Within rev-vdW-DF2, the reaction Ir(CH2CHCHCH2)(Cp)* + O* → Ir(CH2CHCCH2)(Cp)* + OH* on Ir(111) (remark: this method missed its lab check; a lower path, on which other bonds change too, may exist; no saddle was found on the path) is found to have a forward barrier on the proposed reaction coordinate, measured from the reactants adsorbed apart from each other of 0.49 eV. Within r²SCAN+rVV10//rev-vdW-DF2, RuCl₂(CO)₃* + AlH₃* → RuCl(CO)₃* + AlH₃Cl* on RuAl(100) (Al termination) (remark: the same calculation in rev-vdW-DF2 missed its lab check; no saddle, as the path falls straight to the products) is found to have a forward barrier on the proposed reaction coordinate, measured from the reactants adsorbed apart from each other of 0.29 eV. the reaction MoBr* + H* → Mo* + HBr* on Mo(321) was studied in optB88-vdW//rev-vdW-DF2 (remark: the same calculation in rev-vdW-DF2 missed its lab check; no saddle, and the path may rise further; the top lies below the separated reactants or products), where its forward barrier on the proposed reaction coordinate, measured from the reactants adsorbed apart from each other equals 1.95 eV. Within r²SCAN+rVV10//rev-vdW-DF2, MoO₂(NH₂)Br* + H* → MoO₂(NH₂)* + HBr* on the Mo/N-terminated β-Mo₂N(001) surface (remark: the same calculation in rev-vdW-DF2 missed its lab check; the program warned about an electronic state; probably too high; no saddle, and the path may rise further; the top lies below the separated reactants or products) is found to have a forward barrier on the proposed reaction coordinate, measured from the reactants adsorbed apart from each other of 2.34 eV.